Simulation summary

CsCl-type LaAg in No. 221, r2SCAN-optimized geometry by HSE06 + Boltzmann transport with a constant mean free path (remark: not checked against measurements; the lattice has imaginary phonons at 295 K in one or more functionals) → transverse orbital magnetoresistance Δρ/ρ at Bλ = 100 T nm (averaged over three axes) 0.29 %, transverse orbital magnetoresistance Δρ/ρ at Bλ = 1000 T nm (averaged over three axes) 17 %, longitudinal orbital MR ratio [ρ(B) − ρ(0)]/ρ(0) at Bℓ = 100 T nm, three-axis mean 0.085 %, longitudinal orbital MR ratio [ρ(B) − ρ(0)]/ρ(0) at Bℓ = 1000 T nm, three-axis mean 2.6 %